Calculated properties

Q: What does r2SCAN meta-GGA give for orthorhombic Ba2MnTe3 (Pnma, no. 62) (temperature: 500, grain: 50) (remark: without scattering by spins)?
A: The lattice thermal conductivity in its best direction at 500 K by the Boltzmann equation in r2SCAN is 0.99 W/(m K), the mean lattice thermal conductivity with one isotope of each element at 500 K by the Boltzmann equation in r2SCAN is 0.73 W/(m K), the lattice thermal conductivity along a at 500 K by the Boltzmann equation in r2SCAN is 0.61 W/(m K), the lattice thermal conductivity along b at 500 K by the Boltzmann equation in r2SCAN is 0.99 W/(m K) and the lattice thermal conductivity along c at 500 K by the Boltzmann equation in r2SCAN is 0.59 W/(m K).